Calculated properties

Y4O5 (C2/m); r2SCAN (remark: the magnetic order is undecided); total magnetic moment per atom 0.04 Bohr magnetons per atom
Cu4GeO4 (C2/m); r2SCAN; average volume per atom 11.2 Å³ per atom
Ni2FeSbO6 (Pna21); r2SCAN+U (remark: the magnetic order is undecided); max. atomic moment 3.77 μB; magnetisation μ0M 0.00 T; lowest energy among non-FM spin configurations, referenced to FM -61 meV per magnetic atom
cuprous ferrite (P41212); the RPA on the spins' coupling (on r2SCAN+U's orbitals); E_AFM − EFM (RPA) -237 meV per magnetic atom; RPA superexchange coupling across one anion -59.2 meV
calcium carbide-III(111) surface; r2SCAN; γ_surf 0.47 J m⁻²
FeCuGa intermetallic (Cmcm); r2SCAN; shear modulus 49 GPa; elastic modulus (E) 132 GPa
KSr2Ti2OsO9 (P4mm); r2SCAN+U; bulk modulus B0 177 GPa
Sc3Si4Bi3 (Pmmm); r2SCAN+rVV10; heat of formation -0.39 eV atom⁻¹
SrSc2SiO6 (Cmc21); r2SCAN; heat of formation -3.47 eV atom⁻¹
cobalt silicide Co3Si5 (C2/m); r2SCAN; total magnetic moment per atom 0.00 Bohr magnetons per atom
ScTi4Co3Pd12 intermetallic (P4mm); r2SCAN; bulk modulus B0 185 GPa
FeHfNS2 (I4/mmm); r2SCAN+rVV10; max. atomic moment 2.52 μB; magnetisation μ0M 0.00 T; abs(P(EF)) 0.00 %; lowest energy among non-FM spin configurations, referenced to FM -13 meV per magnetic atom
barium cuprate (Cmcm); r2SCAN+U; heat of formation -1.91 eV atom⁻¹
barium zinc oxide BaZn4O5 (Cmc21); r2SCAN; volumetric mass density 5.79 g/cm³; decomposition energy ΔEd (compound minus competing phases) 55 meV atom⁻¹; E_coh 4.02 eV atom⁻¹
ordered In0.5Ga0.5Sb2 (Cm), without spin polarization; r2SCAN+rVV10; volumetric mass density 5.97 g/cm³; E_coh 2.92 eV atom⁻¹; density of states at the Fermi level 0.054 per eV per atom
iridium tungsten oxide Ir2WO6 (Pna21); B3LYP; heat of formation -1.43 eV atom⁻¹